Computed values

| compound | symmetry | theory | result |
|---|---|---|---|
| tetragonal BaCdFSb | P4/nmm | r2SCAN+rVV10 | one-dimensional rms displacement of Ba atoms at 0 K 0.040 Å; one-dimensional rms displacement of Cd atoms at 0 K 0.045 Å; one-dimensional rms displacement of Sb atoms at 0 K 0.041 Å; one-dimensional rms displacement of F atoms at 0 K 0.068 Å |
| triclinic GeMnO5Y | P-1 | r2SCAN+U | one-dimensional rms displacement of Y atoms at 0 K 0.037 Å; one-dimensional rms displacement of Mn atoms at 0 K 0.038 Å; one-dimensional rms displacement of Ge atoms at 0 K 0.035 Å; one-dimensional rms displacement of O atoms at 0 K 0.056 Å |
| triclinic EuKMo2O8 | P-1 | r2SCAN meta-GGA | one-dimensional rms displacement of K atoms at 0 K 0.060 Å; one-dimensional rms displacement of Eu atoms at 0 K 0.033 Å; one-dimensional rms displacement of Mo atoms at 0 K 0.037 Å; one-dimensional rms displacement of O atoms at 0 K 0.063 Å |
| MnInCr4Se8 | F-43m | r2SCAN meta-GGA | one-dimensional rms displacement of Mn atoms at 0 K 0.048 Å; one-dimensional rms displacement of In atoms at 0 K 0.040 Å; one-dimensional rms displacement of Cr atoms at 0 K 0.044 Å; one-dimensional rms displacement of Se atoms at 0 K 0.042 Å |